SrCu₃Mn₄O₁₂ [Im-3], absolute temperature 600 K | r2SCAN+U | cubic anharmonicity of the forces at classical thermal amplitudes as a percentage of the harmonic term 21 | percent 4-phonon contribution to τ⁻¹ of heat-carrying phonons 6 | off-diagonal contribution to lattice thermal conductivity in percent 10
α-calcium pentafluoroaluminate | r²SCAN | F rms displacement from equilibrium along a, ⟨u_a²⟩^(1/2), at 298 K 0.125 Å | root mean square displacement (RMSD) of F along the crystallographic b axis at 298 K 0.123 Å | root mean square atomic displacement (F, ∥ c, 298 K) 0.119 Å
InTaO₃ [C2/m], hole transport | r2SCAN + SOC | 300 K Seebeck coefficient when doped to 1e+18 carriers per cubic centimeter 694 uV/K | 300 K Seebeck coefficient when doped to 1e+19 carriers per cubic centimeter 496 uV/K | 300 K Seebeck coefficient when doped to 1e+20 carriers per cubic centimeter 299 uV/K | 300 K Seebeck coefficient when doped to 1e+21 carriers per cubic centimeter 110 uV/K
BaNiF5 [P212121], at 300 K | r2SCAN+U | κL,a 1.5 W/(m·K) | b-direction phonon thermal conductivity kph 1.6 W/(m·K) | phonon thermal conductivity parallel to c 1.6 W/(m·K)
WMo3Te2Se6 [P3m1], at 300 K | r2SCAN+rVV10 | κ_lat 27 W/(m·K) | lattice contribution to thermal conductivity in the isotopically pure limit 29 W/(m·K) | lattice thermal conductivity at a grain size of 100 nm 12 W/(m·K) | phonon thermal diffusivity Dph 16 mm²/s | CV per unit volume 1.76 MJ/(m³ K) | mode-heat-capacity-weighted average anharmonic linewidth as a percentage of frequency 0.33
La₂ZnS₄ [Pnma], absolute temperature 600 K | r2SCAN+rVV10 | lattice thermal conductivity κL of an individual 100 nm crystallite along the a axis 0.70 W/(m·K) | b-axis κph within one 100 nm crystallite 1.1 W/(m·K) | single-grain lattice thermal conductivity κl (c axis, 100 nm grain) 0.91 W/(m·K)
Cu₂HgSiS₄ [Pmn2₁], hole transport | r2SCAN + SOC (remark: The undoped crystal's own electrons and holes change the coefficient by 10 μV/K or more up to 10¹⁸ per cm³ at 600 K and up to 10¹⁹ at 900 K, and the second set's often at heavier doping and lower temperature too. Those values, of which some even have their sign reversed, hang on the gap, and on giving electrons and holes the same relaxation time. r2SCAN usually makes a gap too narrow. HSE06 gives these bands a gap of 1.64 eV) | max. power factor/τ (T = 300 K) 10 ×10¹⁰ W/(m K² s) | max. power factor/τ (T = 600 K) 31 ×10¹⁰ W/(m K² s) | max. power factor/τ (T = 900 K) 45 ×10¹⁰ W/(m K² s)
MgZn₂N₂ [P-3m1] | r²SCAN | electron-phonon contribution to the band gap temperature coefficient at 300 K (fixed lattice) -0.21 meV/K | explicit (electron-phonon) part of the zero-point shift of Eg -152 meV | electron-phonon renormalization of the band gap at 300 K (fixed lattice) -180 meV
CaNiPd₃O₈ [R-3m], absolute temperature 300 K | r2SCAN+U | frequency at 50% cumulative lattice thermal conductivity for 100 nm grains 102 1/cm | frequency at 90% cumulative lattice thermal conductivity for 100 nm grains 288 1/cm
α-iron tetraphosphide | r²SCAN | per-axis rms displacement of Fe atoms from equilibrium at 0 K 0.034 Å | per-axis rms displacement of P atoms from equilibrium at 0 K 0.042 Å
MgAl₂Te₂Se₂ [P1], absolute temperature 600 K | r2SCAN+rVV10 | cubic anharmonicity of the forces at classical thermal amplitudes as a percentage of the harmonic term 26 | percent 4-phonon contribution to τ⁻¹ of heat-carrying phonons 15 | off-diagonal contribution to lattice thermal conductivity in percent 3
SrPtRuO₆ [P312], absolute temperature 300 K | r²SCAN | median vg of heat-carrying phonons along the direction of lowest κ 1.5 km/s | median lifetime of heat-carrying phonons along the direction of lowest thermal conductivity 13 ps
BaBi₆O₄(PO₄)₄ [P-1] | r²SCAN | vibrational free energy at 50 K 73 meV per atom | vibrational free energy at 100 K 71 meV per atom | vibrational free energy at 200 K 58 meV per atom | vibrational free energy at 298 K 38 meV per atom | vibrational free energy at 600 K -57 meV per atom | vibrational free energy at 1000 K -236 meV per atom
SrIn₂SnO₆ [R-3], absolute temperature 600 K | r²SCAN | κL,a 5.0 W/(m·K) | b-direction phonon thermal conductivity kph 5.0 W/(m·K) | phonon thermal conductivity parallel to c 2.1 W/(m·K)
YCrWO₆ [Pna2₁] | r2SCAN+U | energy above hull (E_hull) 0.0 meV per atom | ρ 6.78 g/cm³
Pb₄TiO₆ [Cc] | r²SCAN (remark: signs depend on the cell's orientation) | piezoelectric tensor component e11 0.17 C/m2 | piezoelectric tensor component e12 -0.32 C/m2 | piezoelectric tensor component e13 0.00 C/m2 | piezoelectric tensor component e15 -0.15 C/m2 | piezoelectric tensor component e24 0.19 C/m2 | piezoelectric tensor component e26 0.20 C/m2